1. reaction in which aqueous H₂O₂ retains its O–O bond while splitting the Ge–N bond of a GeF₃-NHGe(OH)₃ cluster mimicking an oxidized germanium nitride surface, 3 further explicit waters, etchant at 1 mol/L, associative path: ωB97M-V/C-PCM//B3LYP-D4 (remark: this method missed its lab check) relative Gibbs energy of transition state 4 with respect to the separated reactants, Ge-O bond forming and H transfer, at 25 °C -7.4 kJ mol⁻¹, ΔG_IM4 relative to the sum of the isolated reactants (adduct, T = 25 °C) -40.5 kJ mol⁻¹, G(fifth intermediate, adduct) − G(separated reactants) at 25 °C -32.1 kJ mol⁻¹, Gibbs energy ΔG of the post-reactive complex relative to the reactants at infinite separation (25 °C) -20.6 kJ mol⁻¹
2. fluorinated bixbyite In2O3(111), with 3.4 bridging F per nm², recoil ejection of F from the surface, kick 50° from the outward normal at a random open azimuth to the F atom, which has 2 F-In bonds to the surface and is outermost, 1.78 nm² cell at 0 K: PBEsol on r2SCAN geometries (remark: not checked against measurements) E_removal (neutral F to infinite separation, unrelaxed) 5.03 eV
3. beta-Ga₂O₃, Ti(Ga)–Vac(Ga), charge +1, spin 1/2, on the Ga site with 4 O at a mean 1.84 Å and the Ga site with 4 O at a mean 1.84 Å, about C2 symmetry, nucleus: Ti with 6 O at 1.86 to 2.05 Å, part of the defect, 3.67 Å from the atom with the most spin: PBEsol on HSE06 geometries (remark: not checked against measurements; the ground state is unsure; may be spin-contaminated) ⁴⁷Ti quadrupolar coupling constant 17.1 MHz
4. polar o-phase (Pca21) Hf₀.₅Zr₀.₅O₂ (001) film with 8 layers of metal ions and vacuum on both sides, polar axis c, Hf and Zr in alternate planes, with 2 H2O taken up on each face and 1 × (H⁺ taken off on the positive face and H⁺ added on the negative face) per 26 Å² cell: r2SCAN on r2SCAN+rVV10 geometries (remark: not checked against measurements; rough, as the bare film leaves this phase) reaction energy ΔE_rxn for H₂O uptake (per cell, bare-film reference, negative if downhill) -5.590 eV
5. amorphous In-Zn oxide (In:Zn = 2:1), O atom (neighbours Zn at 1.99 Å (which has 4 O), In at 2.03 Å (5 O), In at 2.09 Å (6 O), In at 2.23 Å (6 O)), defect-free, quenched sample 6, 1 eV broadening, energy scale calibrated to ZnO's measured peak: r2SCAN with a full core hole (remark: such values missed their lab check; a learned potential made the glass) leading-edge position of the O K-edge XAS at σ_abs = 0.25 Mb 532.02 eV, O K-edge XAS centroid (528–548 eV) 538.71 eV, energy of the 1st of 3 peaks in the oxygen K-edge X-ray absorption spectrum 534.0 eV, O K-edge XAS peak position (peak 2 of 3) 536.5 eV, O K-edge photoabsorption peak location (no. 3 of 3) 539.6 eV
6. amorphous gallium-zinc oxide (5:1 Ga:Zn), O atom (neighbours Ga at 1.89 Å (which has 5 O), Ga at 2.00 Å (5 O), Zn at 2.06 Å (5 O), Ga at 2.07 Å (5 O); 3.49 Å from the defect) at interstitial H (charge -1; as H on metal; nearest metals Ga at 1.6 Å, Ga at 2.7 Å, Ga at 3.2 Å, Ga at 3.2 Å and Zn at 3.4 Å): LAK on r2SCAN geometries (remark: such values missed their lab check; a learned potential made the glass; usually not the lowest form at this charge; includes a lasting rearrangement of the glass) C_Q(¹⁷O) 2.87 MHz, quadrupole asymmetry parameter η 0.30
7. reduced-density amorphous InGaZnO₄ (ρ = 5.53 g cm⁻³), Zn atom (neighbours O at 1.90 and 1.96 Å; H at 1.55 Å; nearest metal Zn at 2.98 Å; 1.55 Å from the defect) at an O vacancy holding two H (charge 0; as two H on metals; the missing O was bonded to 3 In and 1 Ga; nearest metals Ga at 1.9 Å, In at 2.3 Å, In at 2.4 Å, In at 2.8 Å and Zn at 3.3 Å): LAK on r2SCAN geometries (remark: such values missed their lab check; a learned potential made the glass; includes a lasting rearrangement of the glass) C_Q (e²qQ/h) of ⁶⁷Zn 47.2 MHz, quadrupole asymmetry parameter η 0.74
8. bare Si0.5Ge0.5(100), with buckled dimers (p(2×2)), N atom (in FN; bonded to F, and to Si and Ge of the surface) of reacted NF3 (split into FN (on Ge and Si), F (on Si) and F (on Ge)), coverage 0.82 per nm²: r2SCAN on r2SCAN+rVV10 geometries (remark: one random arrangement of the alloy; other products may be lower; less sure, as electrons probably drifted into a level that the hole pulls down) Bader charge on N in the core-hole state, including the charge of the hole -0.83 e, number of electrons gained by the adsorbate on core-hole formation from Bader analysis, which overestimates the charge transfer 0.62
9. 4H-SiC, As(Si)–P(C), on the hexagonal site of C and the quasi-cubic site of Si, net spin 1 μB at charge +1 and 0 μB at charge 0: DFT-HSE06 (remark: one charge is never the lowest (negative U); the same atoms are lower as another defect; such energies were too low in their lab check) classical (Franck-Condon) emission energy for radiative electron capture at charge +1 0.11 eV, vertical defect-to-conduction-band transition energy, initial charge 0 1.37 eV, vertical emission energy for recombination of a valence band hole with the defect in charge state 0 1.77 eV, vertical photoionization energy for hole emission from charge state +1 3.03 eV
10. bulk GeO2 in P42/mnm, etch reaction GeO2(s) + 4 Hhfac(g) → Ge(hfac)4(g) + 2 H2O(g): RPBE//r2SCAN+rVV10 (remark: only r2SCAN+rVV10 has a lab check's verdict) overall reaction energy per atom removed 1.93 eV
11. amorphous Ni3Al, melt-quenched, begun with parallel moments: LDA on PBEsol geometries (remark: a learned potential made the glass) mean on-site moment magnitude 0.00 μ_B, largest local magnetic moment magnitude 0.00 μ_B
12. α-cristobalite SiO₂(101) surface with 4.9 NH₂/nm², reaction N-H* + GaMe3 → N-GaMe2* + CH4 (first ligand exchange), 1.63 nm² cell: HSE06-D3(BJ)//r2SCAN+rVV10 (remark: the surface is metastable, as it has a lower form) vacuum-referenced LUMO level of the slab after the step and desorption of any gaseous product -0.79 eV